At the r2SCAN level, the (112) facet of Ti2Pt2GaBi (space group I-42d) (top layer half a layer of Ti, then GaBi, from the bulk band edges) shows an electron affinity χ of 3.25 eV.
According to HSE06, the (10-1) facet of YSc3O6 (space group P2_1/m) (top layer 2 O, then Y, from the bulk band edges) has an electron affinity χ of 1.64 eV.
According to r2SCAN, the (101) facet of lithium triniobate (LiNb3O8) (space group P2_1/c) (top layer 4 O, then 4 O and LiNb3, from the bulk band edges) has an electron affinity χ of 5.20 eV.
According to r2SCAN+U, the (01-12) facet of FeIn(BO3)2 (space group R-3) (top layer half a layer of O, then half a layer of B2O2, half a layer of O and FeIn, from the bulk band edges) has an electron affinity χ of 5.28 eV.
According to HSE06, the (001) facet of PbSnTe2 (space group P4/mmm) (top layer SnTe, then PbTe, from the bulk band edges) has an electron affinity χ of 3.91 eV.
At the HSE06 level, the (100) facet of Ba4In2Te2S5 (space group P4/mbm) (top layer Ba (out of BaS2), then Te, 2 S (out of BaS2) and Ba2In2S, from the bulk band edges) shows an electron affinity χ of 1.16 eV.
At the HSE06 level, the (100) surface of Ba2Ag(PO4)2 (space group C2/m) (ending in half a plane of Ag over O, from the bulk band edges) shows an electron affinity χ of 4.72 eV.
At the r2SCAN level, the (001) facet of Ba2NdRuO6 (space group C2/m) (top layer half a layer of Nd, then O, from the bulk band edges) (remark: 4f levels left out) shows an electron affinity χ of 1.36 eV.
According to HSE06, the (101) surface of AuI (space group P42/ncm) (ending in half a plane of Au over I, from the bulk band edges) has an electron affinity χ of 3.52 eV.
According to r2SCAN+rVV10, the (010) facet of Sb2SeS2 (space group Pnma) (top layer Sb2SeS2, then Sb2SeS2, from the bulk band edges) has an electron affinity χ of 4.06 eV.
At the r2SCAN level, the (10-10) facet of LuCuO2 (space group P6_3/mmc) (top layer CuO2, then 2 Lu, from the bulk band edges) shows an electron affinity χ of 2.40 eV.
At the r2SCAN level, the (111) facet of thiospinel FeRh2S4 (top layer Rh, then Fe, from the bulk band edges) shows an electron affinity χ of 3.67 eV.
At the r2SCAN+U level, the (1-11) facet of Ba2NdMoO6 (space group P-1) (top layer O, then O and O, from the bulk band edges) (remark: 4f levels left out) shows an electron affinity χ of 3.09 eV.
At the HSE06 level, the (10-17) facet of CaBiO3 (space group R3) (top layer CaO, then O, from the bulk band edges) shows an electron affinity χ of 4.36 eV.
At the HSE06 level, the (0001) facet of SrZn2P2 (space group P-3m1) (top layer Zn, then P, from the bulk band edges) shows an electron affinity χ of 3.31 eV.
According to r2SCAN+rVV10, the (310) surface of K2AuSb (space group Cmcm) (ending in Sb over 2 K, from the bulk band edges) has an electron affinity χ of 1.77 eV.
At the r2SCAN level, the (110) facet of LaYV2O8 (space group I-4m2) (top layer 2 O, then LaV, from the bulk band edges) shows an electron affinity χ of 4.11 eV.
At the r2SCAN level, the (103) facet of tetragonal zinc diphosphide (top layer P, then Zn, from the bulk band edges) shows an electron affinity χ of 3.95 eV.
According to HSE06, the (110) facet of Rb3CrF7 (space group P4/mbm) (top layer half a layer of Rb2F2, then Rb, from the bulk band edges) has an electron affinity χ of 4.53 eV.
At the HSE06 level, the (10-1) surface of WP3O9 (space group Cc) (ending in P over O, from the bulk band edges) shows an electron affinity χ of 1.48 eV.
According to r2SCAN, the (001) surface of EuAl3(BO3)4 (space group C2) (ending in O over O and Al, from the bulk band edges) has an electron affinity χ of 6.89 eV.
According to HSE06, the (10-10) surface of Bi2Si3O9 (space group P63/m) (ending in 2 O over Bi2O2, Si, O, Si, O and 2 O, from the bulk band edges) has an electron affinity χ of 3.28 eV.
According to r2SCAN+rVV10, the (100) facet of C10H8ClMnN3O2 (space group P-1) (top layer 2 H, then H, from the bulk band edges) has an electron affinity χ of 2.55 eV.
According to HSE06, the (001) facet of Sr2MgRhO6 (space group I4/m) (top layer MgRhO4, then Sr2O2, from the bulk band edges) has an electron affinity χ of 5.72 eV.